DFT results

| crystal | space group | theory | computed energy band gap [eV] | observed |
|---|---|---|---|---|
| rock-salt KBr | - | HSE | 5.52 | band gap = 7.6 eV |
| Li2TeO3 | #15 | an optimally tuned hybrid with spin-orbit coupling | 5.90 | - |
| FrH | Fm-3m | HSE | 2.75 | - |
| ordered Ba0.5Sr0.5BeSi | #164 | HSE | 0.00 | - |
| InAlCl4 | I41/a | DD-r2SCANH with spin-orbit coupling | 6.50 | - |
| AsSCl | P21/c | rev-vdW-DF2 | 1.62 | - |
| LiCuS (lithium copper sulfide) | #63 | HSE | 2.23 | LiCuS (phase not stated): optical gap = 2.5 eV (forbidden direct transition assumed, sputtered film, optical transmission and reflection) |
| LiPbSeBr | #129 | HSE | 1.63 | - |